Calculations on a free-standing (010) film of 6 cation layers cut from monoclinic (P21/c) ZrO2 (at +1.5% biaxial strain, bare) with r2SCAN+rVV10 (remark: not checked against measurements; the k-mesh can miss a band edge) yield an ionisation energy (mean of both faces) of 8.04 eV, an electron affinity (mean of both faces) of 4.09 eV and a theoretical band gap (counting any surface states) of 3.95 eV.
Calculations on a slab model of the tetragonal Hf0.5Zr0.5O2 (001) surface (P42/nmc, free-standing, 5 cation layers) (bare slab with cations ordered in alternating Hf and Zr planes, Miller indices for a 3.6 × 3.6 × 5.2 Å cell) with HSE06 on r2SCAN+rVV10 geometries (remark: this method missed its lab check; the k-mesh can miss a band edge) yield an ionisation energy (from the bulk band edge, mean of both faces) of 8.91 eV.
Calculations on an unsupported 5-cation-layer (111) slab cleaved from ferroelectric o-HfO2 (Pca21) (clean slab at +1.5% equibiaxial strain, polar axis along [001]) with one-shot HSE06 on r2SCAN+rVV10 orbitals and geometries (remark: not checked against measurements; the k-mesh can miss a band edge) yield an ionisation energy (polarization's positive face) of 6.02 eV, an ionisation energy (polarization's negative face) of 7.84 eV, an electron affinity (polarization's positive face) of 1.89 eV, an electron affinity (polarization's negative face) of 3.71 eV and a theoretical band gap (counting any surface states) of 4.13 eV.
With one-shot HSE06 on r2SCAN+rVV10 orbitals and geometries, we obtain for the 4-cation-layer rutile (P42/mnm) SnO2(100) slab in vacuum (bare surfaces) (remark: this method missed its lab check; the k-mesh can miss a band edge) an ionisation energy (from the bulk band edge, mean of both faces) of 9.20 eV.
Calculations on the 8-cation-layer unsupported (100) slab of anatase TiO2 (space group I41/amd) (2×1 slab, coverage of 10 H2O per 72 Å² on each face) with r2SCAN+rVV10 (remark: the same calculation in HSE06 missed its lab check; some molecules are loosely bound and turn easily; sensitive to the arrangement of H; the k-mesh can miss a band edge) yield an ionisation energy (from the bulk band edge, mean of both faces) of 6.38 eV.